Computed values

## TiSi2 (Fddd, orthorhombic), Cl-on-Si substitution, with a the shortest axis and c the longest
r2SCAN meta-GGA results
remark: not checked against measurements; a lower pair with a displaced host atom isn't counted
ΔE_f relative to the most stable Cl site (Si-rich limit set by E_f = 0 for a native defect): 0.31 eV

## CaSi2 (R-3m, rhombohedral), defect pair of the Cl interstitial and a Si vacancy, vacancy on the 6c Si site whose nearest neighbor is Si at 2.38 Å
RPBE results
remark: not checked against measurements
ΔE_f relative to the most stable Cl site (Ca-rich limit set by E_f = 0 for a native defect): 0.00 eV
ΔE_f relative to the most stable Cl site (Si-rich limit set by E_f = 0 for a native defect): 1.15 eV
formation energy above that of the most favorable Cl site, for chemical potentials at the middle of their allowed range: 0.00 eV